Simulation summary

According to r2SCAN+rVV10 on rev-vdW-DF2 geometries, an ordered monolayer of the thiol C11H24OS (R-SH → RS* + ½ H2, R = 11-hydroxyundecyl) on bare W(110) substrate (3.54 molecules per nm², 1 per cell) (remark: this kind of calculation missed its lab check; such changes were mostly too negative) has a change in work function on coating of -2.72 eV.

At the r²SCAN level, a Ga atom (neighbours O at 1.87, 1.87 and 1.89 Å; H at 1.56 Å; nearest metal Ga at 3.18 Å; 1.56 Å from the defect) at interstitial H (charge -1; as H on metal; nearest metals Ga at 1.6 Å, Ga at 2.5 Å, Ga at 2.5 Å, In at 2.9 Å and Ga at 3.2 Å) in amorphous In-Ga oxide (In:Ga = 1:1) (remark: such values missed their lab check; a learned potential made the glass; usually not the lowest form at this charge) shows a quadrupole coupling C_Q of ⁷¹Ga of -20.0 MHz and a field-gradient asymmetry η of 0.31.

At the r2SCAN+rVV10 level, acetone adsorbed on amorphous SiO2 with 4.1 F per nm² (coverage 0.69 per nm², intact) (remark: one small patch, and a learned potential made the glass; the surface is metastable, as it has a lower form; at best metastable, as a reacted form is lower in r2SCAN+rVV10) shows a deformation energy of the surface of 0.10 eV, a deformation energy of the adsorbate of 0.01 eV, an interaction energy of the deformed adsorbate and surface of -0.78 eV and a nonlocal dispersion term of the adsorption energy of -0.41 eV.

At the r2SCAN (VASP) level, interstitial O at the coherent twin boundary on (111) in Al [Fm-3m] (relative to its lowest site in the bulk) (remark: not checked against measurements) shows a site energy (0.4 Å from the fault's middle, beside 4 Al) of 0.168 eV, a site energy (1.7 Å from the fault's middle, beside 4 Al) of -0.012 eV, a site energy (2.9 Å from the fault's middle, beside 4 Al) of 0.004 eV and a site energy (4.0 Å from the fault's middle, beside 4 Al) of -0.003 eV.